Relaxed structures from a DFT study of randomly placed Pd atoms on Al sites in Al3Sc (Pm-3m); 2.9 per 100 lattice sites, or 4% of the Al sites

They can include metastable forms, forms that only their symmetry keeps from distorting, and reference structures, such as a clean host or a free molecule. Many lattices were held, and may come from another functional. Learned potentials proposed many of the starting structures, and made any amorphous part.

A periodic cell (150 Al, 6 Pd and 52 Sc atoms), relaxed in PBEsol with the lattice free:
208
Lattice="0.0029 8.1511 -12.179 -0.0007 12.2247 8.1179 16.3146 0.0012 -0.0031" pbc="T T T"
Al 6.118 8.148 -10.151
Al 10.208 8.144 -10.153
Al 2.035 8.158 -10.154
Al 14.282 8.154 -10.154
Al 0.002 10.183 -10.151
Al 4.077 10.185 -10.151
Al 8.161 10.183 -10.151
Al 12.245 10.182 -10.153
Al 2.038 6.11 -8.132
Al 6.112 6.117 -8.119
Al 10.205 6.117 -8.119
Al 14.279 6.117 -8.119
Sc 0.003 8.151 -8.116
Sc 4.077 8.152 -8.12
Sc 8.164 8.153 -8.119
Sc 12.241 8.152 -8.119
Al 2.04 10.196 -8.112
Al 6.119 10.188 -8.115
Al 10.205 10.19 -8.114
Al 14.283 10.192 -8.117
Sc 0.009 12.234 -8.109
Sc 4.078 12.226 -8.109
Sc 8.159 12.222 -8.115
Sc 12.245 12.23 -8.116
Al 6.113 14.262 -8.111
Al 14.281 16.347 -6.169
Al 2.04 4.087 -6.09
Al 6.107 4.085 -6.096
Al 10.2 4.09 -6.091
Al 14.279 4.089 -6.088
Al 4.075 6.119 -6.089
Al 8.157 6.123 -6.088
Al 12.243 6.125 -6.083
Al 16.314 6.135 -6.073
Al 2.039 8.154 -6.076
Al 6.119 8.154 -6.082
Al 10.206 8.161 -6.079
Al 14.277 8.16 -6.076
Al 0.006 10.194 -6.079
Al 4.071 10.19 -6.079
Al 8.166 10.19 -6.077
Al 12.245 10.196 -6.075
Al 6.118 12.236 -6.081
Al 10.206 12.23 -6.078
Al 14.287 12.251 -6.076
Al 8.165 14.262 -6.088
Al 12.26 14.268 -6.081
Al 6.117 16.291 -6.1
Al 10.21 16.302 -6.098
Al 2.044 12.284 -6.024
Al 0.052 14.267 -6.024
Al 4.017 14.263 -6.021
Al 2.042 16.248 -6.042
Sc 0.001 4.077 -4.059
Sc 4.077 4.078 -4.061
Sc 8.157 4.077 -4.066
Sc 12.239 4.076 -4.063
Al 6.117 6.12 -4.064
Sc 16.29 12.177 -4.06
Pd 2.065 14.262 -4.133
Al 6.112 14.264 -4.065
Al 10.21 14.258 -4.051
Sc 8.163 16.303 -4.067
Sc 12.261 16.297 -4.066
Sc 4.119 16.353 -4.062
Sc 16.272 16.363 -4.115
Al 2.026 18.322 -4.065
Al 6.131 18.348 -4.069
Al 10.216 18.334 -4.077
Al 14.272 18.339 -4.058
Al 2.038 6.129 -4.043
Al 10.203 6.128 -4.047
Al 14.276 6.131 -4.046
Sc 0.001 8.169 -4.032
Sc 4.07 8.169 -4.037
Sc 8.17 8.161 -4.042
Sc 12.241 8.171 -4.03
Al 2.026 10.205 -4.04
Al 6.13 10.181 -4.035
Al 10.216 10.195 -4.044
Al 14.274 10.196 -4.032
Sc 4.115 12.17 -4.041
Sc 8.166 12.22 -4.042
Sc 12.25 12.225 -4.033
Al 14.347 14.257 -3.988
Al 1.969 12.336 -2.058
Al 4.012 14.268 -2.115
Al 1.944 16.118 -2.125
Al 4.077 2.027 -2.037
Al 8.157 2.028 -2.042
Al 12.248 2.023 -2.044
Al 16.304 2.026 -2.042
Al 2.037 4.067 -2.032
Al 6.119 4.064 -2.038
Al 10.2 4.066 -2.037
Al 14.277 4.068 -2.036
Al -0.001 6.118 -2.025
Al 4.067 6.112 -2.034
Al 8.169 6.112 -2.033
Al 12.238 6.12 -2.028
Al 2.028 8.215 -1.953
Al 6.116 8.167 -2.029
Al 14.281 8.238 -1.958
Al 6.112 12.22 -2.03
Al 10.212 12.157 -1.951
Al 14.324 12.202 -1.969
Al 8.171 14.269 -2.037
Al 12.23 14.262 -2.029
Pd 16.261 14.251 -2.011
Al 14.343 16.249 -2.027
Al 6.114 16.307 -2.037
Al 10.209 16.305 -2.035
Al 0.011 18.322 -2.037
Al 4.056 18.333 -2.037
Al 8.168 18.341 -2.037
Al 12.248 18.331 -2.034
Al 10.21 8.233 -1.95
Al 0.027 10.199 -1.903
Al 3.972 10.207 -1.945
Al 8.22 10.191 -1.949
Al 12.252 10.202 -1.885
Al 14.341 14.275 -0.062
Al 2.034 2.029 -0.004
Al 6.118 2.028 -0.006
Al 10.204 2.028 -0.007
Al 14.277 2.023 -0.016
Sc 0 4.068 -0.004
Sc 4.08 4.066 -0.007
Sc 8.159 4.067 -0.005
Sc 12.237 4.069 -0.004
Al 2.043 6.108 0
Al 6.118 6.084 -0.001
Al 10.192 6.108 -0.001
Al 14.278 6.103 0.007
Sc 4.126 8.098 -0.002
Sc 8.109 8.098 -0.002
Sc 12.25 8.073 0.018
Sc 16.304 8.08 0.018
Pd 2.033 10.184 0.007
Al 6.107 10.193 -0.004
Pd 10.203 10.194 -0.009
Pd 14.282 10.199 -0.033
Sc 0.006 12.246 0.044
Sc 4.09 12.291 -0.028
Sc 8.103 12.281 -0.004
Sc 12.263 12.311 0.014
Al 1.978 14.274 -0.047
Al 6.098 14.292 -0.018
Al 10.196 14.271 -0.004
Sc 4.053 16.296 -0.029
Sc 8.155 16.309 -0.004
Sc 12.246 16.301 -0.004
Sc 0.009 16.353 0.047
Al 4.02 10.188 1.944
Al 8.203 10.187 1.944
Al 12.261 10.187 1.95
Al 10.198 12.145 1.945
Al 2.039 4.065 2.03
Al 6.116 4.068 2.032
Al 10.2 4.068 2.029
Al 14.28 4.059 2.029
Al -0.001 6.108 2.034
Al 4.074 6.105 2.032
Al 8.158 6.105 2.03
Al 12.245 6.107 2.032
Al 2.039 8.224 1.96
Al 6.114 8.162 2.027
Al 10.197 8.23 1.953
Al 14.277 8.314 2.039
Al 16.289 10.173 1.985
Al 14.279 12.067 2.036
Al 2.044 12.154 1.965
Al 6.104 12.214 2.015
Al 4.06 14.269 2.013
Al 8.153 14.269 2.023
Al 12.251 14.268 2.022
Al 16.311 14.266 2.021
Al 2.05 6.109 4.045
Sc 0.051 8.11 4.042
Sc 4.066 8.148 4.048
Sc 12.196 8.119 4.026
Sc 8.161 8.153 4.041
Al 6.115 10.186 4.031
Al 10.208 10.184 4.048
Sc 4.071 12.215 4.039
Sc 8.162 12.217 4.03
Sc 0.046 12.251 4.024
Sc 12.191 12.252 4.017
Al 14.277 14.243 4.049
Al 2.045 14.261 4.05
Al 6.113 14.26 4.047
Al 10.189 14.262 4.038
Al 10.193 6.111 4.056
Al 14.286 6.129 4.059
Al 2.029 10.176 4.063
Pd 14.27 10.189 4.097
Al 12.293 10.181 6.005
Al 16.255 10.186 5.999
Al 14.273 12.161 5.998
Al 4.075 10.182 6.071
Al 8.158 10.186 6.069
Al 2.033 12.213 6.079
Al 6.119 12.222 6.073
Al 10.202 12.21 6.07
Sc 4.074 12.216 8.112
Sc 8.163 12.221 8.112
Sc 12.244 12.214 8.103
Sc 16.307 12.212 8.099

A periodic cell (150 Al, 6 Pd and 52 Sc atoms), relaxed in PBEsol with the lattice free:
208
Lattice="-12.2158 -8.1055 -4.0863 -8.1443 4.0666 12.2328 -4.0809 12.159 -8.1474" pbc="T T T"
Al -14.235 4.052 -10.194
Al -12.16 6.167 -10.176
Pd -10.18 8.106 -10.187
Sc -16.233 4.044 -8.196
Sc -12.222 4.054 -8.153
Al -10.189 6.154 -8.204
Al -6.107 10.135 -8.162
Al -14.258 -1.951 -8.095
Al -14.254 1.959 -8.079
Al -14.263 6.083 -8.144
Sc -12.287 8.121 -8.089
Sc -8.104 8.11 -8.101
Al -12.285 -1.952 -6.115
Pd -14.255 0 -6.115
Al -10.197 0.003 -6.102
Al -16.294 2.036 -6.119
Al -12.271 1.96 -6.115
Pd -18.323 4.071 -6.125
Al -14.264 4.065 -6.113
Al -10.192 4.056 -6.126
Al -20.3 6.02 -6.119
Al -16.373 6.014 -6.103
Al -12.217 6.081 -6.111
Al -8.162 6.081 -6.116
Al -14.292 8.098 -6.096
Al -10.2 8.117 -6.115
Al -6.109 8.119 -6.105
Al -8.149 10.136 -6.113
Al -4.057 10.138 -6.116
Al -6.109 12.161 -6.108
Al -14.263 1.965 -4.16
Sc -12.226 -4.044 -4.083
Al -10.185 -2.023 -4.077
Al -14.261 -1.948 -4.133
Sc -8.139 -0.012 -4.073
Al -10.18 2.026 -4.087
Al -6.104 2.02 -4.077
Al -18.329 2.103 -4.149
Sc -12.228 4.047 -4.08
Sc -8.145 4.053 -4.082
Sc -4.066 4.063 -4.069
Al -18.388 6.035 -4.085
Al -14.268 6.083 -4.079
Al -10.19 6.086 -4.073
Al -6.11 6.086 -4.071
Sc -16.309 8.113 -4.076
Sc -12.234 8.12 -4.08
Sc -8.143 8.121 -4.073
Sc -4.127 8.124 -4.108
Al -10.191 10.131 -4.072
Sc -8.201 12.161 -4.126
Sc -16.35 0.024 -4.044
Sc -12.171 0.005 -4.024
Sc -16.258 4.053 -4.035
Al -6.106 10.215 -4.001
Al -14.273 0.02 -2.05
Al -6.095 0.001 -2.052
Al -18.408 4.126 -2.056
Pd -20.37 6.092 -2.05
Al -12.227 -6.077 -2.043
Al -14.253 -4.052 -2.044
Al -10.182 -4.039 -2.026
Al -8.088 -2.101 -2.035
Al -16.292 -2.019 -2.047
Al -12.228 -2.024 -2.034
Al -10.164 -0.008 -2.018
Al -16.302 2.045 -2.044
Al -12.219 2.034 -2.038
Al -8.14 2.023 -2.038
Al -4.067 2.023 -2.041
Al -2.04 4.047 -2.035
Al -14.25 4.056 -2.031
Al -10.172 4.051 -2.042
Al -6.099 4.063 -2.037
Al -16.291 6.092 -2.042
Al -12.228 6.086 -2.038
Al -8.151 6.088 -2.037
Al -4.021 6.156 -2.032
Al -18.408 8.047 -2.047
Al -14.272 8.113 -2.035
Al -10.184 8.115 -2.036
Al -6.108 8.105 -2.035
Al -16.312 10.131 -2.039
Al -12.236 10.136 -2.033
Al -8.102 10.192 -2.047
Al -10.169 12.17 -2.024
Al -6.112 -2.099 -0.06
Sc -8.09 -0.013 -0.058
Sc -16.354 4.071 -0.059
Al -22.319 6.095 -0.064
Al -18.406 6.095 -0.058
Al -14.247 -6.147 0.039
Sc -16.282 -4.057 -0.007
Sc -12.223 -4.047 0.008
Al -14.256 -2.013 -0.002
Sc -16.286 0.027 -0.005
Sc -12.272 0.021 -0.042
Sc -4.078 -0.014 -0.01
Al -18.332 2.041 0.001
Al -6.106 2.024 -0.002
Al -2.034 2.022 -0.004
Sc -20.364 4.014 0.046
Sc -12.162 4.046 -0.039
Sc -8.153 4.047 0.007
Sc -4.068 4.063 -0.004
Al -10.185 6.084 0.004
Al -6.114 6.086 0
Sc -24.421 8.111 -0.007
Sc -16.311 8.112 0.002
Sc -12.23 8.109 0.008
Sc -8.145 8.122 -0.003
Al -14.266 10.137 0.01
Al -10.19 10.137 0.009
Sc -8.191 12.122 0.002
Sc -12.211 12.171 0.009
Al -10.189 -1.952 0.064
Al -10.181 1.955 0.075
Al -14.253 2.114 0.079
Al -14.263 6.019 0.053
Sc -20.357 8.18 0.056
Al -18.335 10.217 0.058
Al -10.113 14.194 0.051
Al -14.243 -4.034 2.03
Al -16.295 -2.001 2.018
Al -8.215 -1.954 2.036
Al -12.172 -1.948 2.039
Al -18.322 0.02 2.034
Al -14.253 0.012 2.033
Pd -10.192 0.009 2.044
Al -6.125 -0.01 2.013
Al -20.377 2.031 2.049
Al -12.219 2.036 2.038
Al -8.198 1.953 2.033
Al -4.059 2.027 2.031
Al -16.241 2.114 2.032
Al -6.115 4.05 2.035
Al -22.401 4.073 2.045
Al -18.315 4.073 2.024
Pd -14.254 4.071 2.036
Al -10.186 4.062 2.039
Al -16.24 6.027 2.029
Al -12.284 6.016 2.037
Al -20.37 6.097 2.032
Al -8.145 6.08 2.04
Al -18.321 8.103 2.04
Al -14.27 8.131 2.036
Al -10.198 8.101 2.041
Al -6.129 8.117 2.045
Al -12.218 10.147 2.044
Al -8.156 10.146 2.041
Al -16.354 10.213 2.04
Al -14.26 12.169 2.042
Al -12.22 14.194 2.044
Al -10.13 12.224 2.054
Sc -16.28 -4.006 4.012
Al -10.192 -1.951 4.022
Al -10.182 1.958 4.002
Al -14.253 2.113 3.997
Sc -20.315 4.07 4.025
Al -14.26 6.016 4.017
Al -18.323 -2.015 4.07
Al -14.257 -2.012 4.067
Sc -20.371 0.021 4.081
Sc -16.285 0.026 4.067
Sc -12.278 0.023 4.114
Sc -8.091 0.003 4.123
Al -18.331 2.041 4.073
Al -6.103 2.031 4.066
Sc -12.161 4.048 4.116
Sc -8.148 4.045 4.072
Sc -16.342 4.065 4.124
Al -18.329 6.1 4.082
Al -10.183 6.082 4.079
Al -6.111 6.087 4.077
Sc -16.295 8.118 4.064
Sc -12.23 8.106 4.075
Sc -8.153 8.119 4.083
Al -14.259 10.144 4.075
Al -10.192 10.143 4.074
Sc -12.211 12.181 4.08
Al -18.242 -4.102 6.105
Al -20.357 -2.024 6.108
Al -16.288 -2.019 6.106
Al -18.347 0.027 6.102
Al -14.27 0.024 6.117
Al -10.172 0.003 6.097
Al -16.28 2.042 6.115
Al -12.226 2.034 6.111
Al -8.136 2.03 6.118
Al -6.097 4.048 6.111
Al -14.254 4.057 6.112
Al -10.166 4.051 6.121
Al -16.281 6.09 6.114
Al -12.224 6.085 6.118
Al -8.139 6.085 6.12
Al -14.255 8.108 6.108
Al -10.188 8.12 6.129
Al -12.214 10.148 6.122
Sc -16.343 0.017 8.103
Sc -12.169 0.007 8.098
Al -18.327 -2.01 8.151
Al -14.255 1.963 8.215
Al -10.174 2.031 8.164
Sc -12.221 4.048 8.156
Sc -8.128 4.051 8.159
Al -10.18 6.085 8.158
Al -12.268 1.962 10.189
Al -10.179 4.051 10.192

A periodic cell (150 Al, 6 Pd and 52 Sc atoms), relaxed in PBEsol with the lattice free:
208
Lattice="-4.057 12.2315 0.0007 0.0008 -0.0007 -16.2721 -16.2453 -4.0829 0.0007" pbc="T T T"
Sc -12.178 4.046 -16.261
Sc -16.211 -0.054 -16.221
Sc -12.172 0.07 -16.222
Sc -16.23 4.108 -16.207
Sc -16.235 8.1 -16.217
Al -2.037 0.001 -14.25
Pd -8.104 2.038 -14.252
Al -4.076 2.036 -14.259
Al -2.03 4.085 -14.251
Al -4.062 6.102 -14.253
Al -16.217 -2.055 -14.239
Al -12.174 -2.03 -14.242
Al -8.139 -2.046 -14.236
Al -14.195 0.061 -14.163
Al -10.084 0.079 -14.238
Al -6.175 0.072 -14.248
Al -16.177 2.029 -14.173
Al -12.246 2.043 -14.165
Al -18.275 4.045 -14.24
Al -14.203 4.006 -14.161
Al -10.086 3.987 -14.242
Al -6.161 4.003 -14.248
Al -16.233 6.112 -14.211
Al -12.178 6.102 -14.238
Al -8.122 6.126 -14.234
Al -18.261 8.163 -14.235
Al -14.204 8.151 -14.231
Al -10.158 8.159 -14.242
Al -6.092 8.167 -14.246
Al -8.135 10.206 -14.245
Al -4.059 10.197 -14.247
Al -6.172 2.034 -12.264
Sc -16.245 -4.078 -12.207
Al -10.143 -2.055 -12.208
Al -14.194 -2.032 -12.19
Sc -16.286 -0.057 -12.211
Sc -12.112 -0.047 -12.201
Sc -4.081 0.007 -12.216
Pd -14.209 2.04 -12.198
Al -10.084 2.029 -12.25
Al -2.048 2.026 -12.218
Sc -16.292 4.116 -12.207
Sc -12.115 4.114 -12.208
Sc -8.123 4.124 -12.163
Sc -4.071 4.067 -12.221
Al -18.283 6.124 -12.203
Al -14.205 6.11 -12.191
Al -10.141 6.128 -12.21
Al -6.087 6.116 -12.22
Al -2.026 6.107 -12.209
Sc -16.232 8.157 -12.191
Sc -12.184 8.154 -12.188
Sc -8.12 8.161 -12.206
Sc -4.06 8.15 -12.211
Al -10.161 10.193 -12.205
Al -6.095 10.2 -12.212
Sc -8.134 -0.058 -12.148
Al -12.224 2.034 -10.253
Al -16.243 -2.043 -10.17
Al -6.095 -0.002 -10.169
Al -2.037 0.008 -10.173
Al -14.205 0.058 -10.249
Al -16.184 2.03 -10.249
Al -8.125 2.035 -10.177
Al -4.072 2.037 -10.182
Al -14.208 4.006 -10.249
Al -18.277 4.059 -10.174
Al -10.15 4.058 -10.168
Al -6.087 4.073 -10.174
Al -2.031 4.075 -10.177
Al -16.231 6.108 -10.172
Al -12.191 6.108 -10.17
Al -8.11 6.128 -10.159
Al -4.063 6.109 -10.177
Al -18.27 8.157 -10.172
Al -10.15 8.165 -10.165
Al -6.087 8.154 -10.17
Al -8.12 10.198 -10.169
Al -4.066 10.194 -10.172
Al -8.189 -2.052 -10.08
Al -12.127 -2.04 -10.098
Al -10.153 -0.055 -10.093
Al -14.211 8.204 -10.094
Al -14.205 -2.03 -8.15
Sc -16.244 -4.079 -8.135
Pd -10.163 -2.053 -8.137
Sc -16.234 -0.001 -8.145
Sc -8.079 0.047 -8.13
Sc -4.066 0 -8.129
Sc -12.232 0.052 -8.144
Al -18.262 2.027 -8.147
Al -14.222 2.045 -8.138
Al -10.161 2.029 -8.142
Al -6.082 2.048 -8.131
Al -2.029 2.041 -8.131
Sc -16.241 4.061 -8.15
Sc -12.185 4.065 -8.149
Sc -8.118 4.073 -8.133
Sc -4.056 4.075 -8.132
Al -18.284 6.096 -8.14
Al -14.212 6.101 -8.15
Al -10.141 6.099 -8.131
Al -6.081 6.116 -8.129
Sc -16.29 8.098 -8.139
Sc -12.135 8.095 -8.131
Sc -8.115 8.158 -8.128
Sc -4.055 8.15 -8.135
Al -10.157 10.19 -8.126
Al -6.088 10.196 -8.13
Al -8.204 -2.052 -6.175
Al -12.129 -2.04 -6.168
Al -10.162 -0.067 -6.174
Al -14.219 8.209 -6.177
Al -16.236 -2.05 -6.104
Al -14.205 -0.01 -6.1
Al -6.099 0.002 -6.092
Al -2.027 0.005 -6.092
Al -16.238 2.026 -6.095
Al -12.177 2.044 -6.097
Al -8.137 2.035 -6.089
Al -4.064 2.042 -6.084
Al -18.27 4.052 -6.1
Al -14.209 4.057 -6.103
Al -10.158 4.068 -6.097
Al -6.086 4.071 -6.091
Al -2.022 4.079 -6.09
Al -16.236 6.102 -6.128
Al -12.189 6.103 -6.098
Al -8.119 6.126 -6.106
Al -4.04 6.11 -6.086
Al -18.269 8.167 -6.102
Al -10.157 8.158 -6.096
Al -6.08 8.156 -6.093
Al -8.116 10.196 -6.095
Al -4.056 10.192 -6.094
Sc -16.22 -4.074 -4.058
Sc -16.219 -0.062 -4.099
Sc -8.153 -0.064 -4.116
Sc -4.073 0.011 -4.058
Sc -12.173 0.052 -4.104
Sc -16.239 4.117 -4.112
Sc -12.185 4.056 -4.054
Sc -8.123 4.125 -4.109
Al -18.268 6.108 -4.052
Al -14.211 6.11 -4.061
Al -10.165 6.113 -4.061
Al -6.08 6.116 -4.056
Sc -16.234 8.101 -4.13
Sc -4.04 8.145 -4.055
Sc -12.21 8.159 -4.079
Sc -8.124 8.158 -4.067
Al -10.169 10.191 -4.07
Al -6.081 10.199 -4.058
Al -14.121 -2.036 -4.001
Al -10.238 -2.041 -3.993
Al -18.195 2.022 -4
Al -14.277 2.029 -3.983
Al -10.084 2.029 -3.994
Al -6.171 2.036 -4.008
Al -2.026 2.04 -4.05
Sc -4.055 4.075 -4.048
Al -12.188 10.18 -2.053
Al -16.236 -2.038 -2.03
Pd -12.185 -2.042 -2.041
Al -14.194 -0.004 -2.024
Al -10.162 0.006 -2.035
Al -2.024 0.001 -2.031
Al -6.171 0.07 -2.036
Pd -16.249 2.028 -2.026
Al -12.173 2.034 -2.017
Pd -8.11 2.036 -2.027
Al -4.06 2.045 -2.023
Al -18.192 3.999 -2.026
Al -14.277 4.013 -2.023
Al -10.098 4.013 -2.03
Al -6.155 4.007 -2.029
Al -1.954 4.127 -2.026
Al -16.239 6.106 -2.029
Al -12.196 6.097 -2.032
Al -8.129 6.125 -2.044
Al -4.061 6.103 -2.027
Al -10.169 8.149 -2.04
Al -18.184 8.212 -2.031
Al -14.287 8.196 -2.038
Al -6.083 8.169 -2.033
Al -8.135 10.205 -2.035
Al -4.032 10.195 -2.031
Al -14.123 -2.029 -0.066
Al -10.235 -2.038 -0.077
Al -14.272 2.032 -0.069
Sc -16.224 -4.072 -0.008
Sc -8.148 -0.095 -0.015
Sc -4.089 0.012 -0.007
Al -18.19 2.022 -0.046
Al -10.027 2.036 -0.016
Al -6.232 2.038 -0.006
Al -2.028 2.041 -0.01
Sc -4.07 4.07 -0.008
Sc -8.129 4.168 -0.004
Al -18.266 6.108 -0.008
Al -14.206 6.095 0.001
Al -10.165 6.113 -0.002
Al -6.085 6.117 -0.003
Sc -4.04 8.146 -0.006
Sc -12.197 8.152 -0.008
Sc -8.125 8.159 -0.007
Al -10.161 10.195 -0.005
Al -6.088 10.202 -0.005
